formula, space group, system, method, remark, result
InGeTe2, R-3m, "(11-20) surface, 4.3 Å film", DFT (r2SCAN), doubtful, work function 4.41 eV
RbAlSbH, "R3m, #160", "(112̄0)-oriented surface, film 17.5 angstroms in thickness", DFT-PBEsol, -, CBM depth below vacuum 2.56 eV
Y₄O, "Pm3̄m, #221", -, rev-vdW-DF2, -, density of states within about 0.4 eV of the Fermi energy 1.178 states/eV per atom
ReO₃, "P6/mmm, #191", "(101̄0)-oriented surface, film 12.3 angstroms in thickness", DFT-PBEsol, -, density of states within about 0.2 eV of the Fermi energy 0.252 states/eV per atom
TiPdPb, "F4̄3m, #216", "point defect Al_Pb, substituted fraction x = 1/8", DFT (r2SCAN), -, computed gap between the highest occupied and lowest unoccupied levels 0.000 eV
vacancy-ordered double perovskite Rb₂HfCl₆, "Fm3̄m, #225", "(111)-oriented surface, film 11.7 angstroms in thickness", DFT-PBEsol, -, E_surf 0.06 J/m2
Pt₃Ag₂, "P3̄m1, #164", -, DFT-PBEsol, -, V/N 15.5 A^3/atom
AlSb, "P4₂/mnm, #136", "(100)-oriented surface, film 15.0 angstroms in thickness", hybrid DFT (HSE06), doubtful: it includes the strain energy of another functional's geometry, E_surf 0.48 J/m2
ScHfMn4, F-43m, -, DFT-PBEsol, "doubtful: the average over energy may be far from the value at the Fermi level itself, and can even change the other way", spin polarization P close to the Fermi level 23.14 %
CuC3NH4I, P-1, "sheet, 1 layer", r2SCAN+D3(BJ), -, valence band maximum below the vacuum level 4.50 eV
SrNbNO₂, "I4cm, #108", -, hybrid DFT (HSE06), -, lattice parameter a 5.562 Å; lattice constant c 8.624 Å; theoretical density 5.639 g/cm^3; mean nearest-neighbour distance 2.039 Å; mean separation ⟨d⟩ between niobium and its 5 closest neighbors 1.976 Å
Ru₂Rh₂NiAl₅, -, "(110) surface slab, around 8 angstroms thick, outermost ruthenium swapped out for iridium", vdW-DF3-opt1, -, density of states within about 0.2 eV of the Fermi energy 0.456 states/eV per atom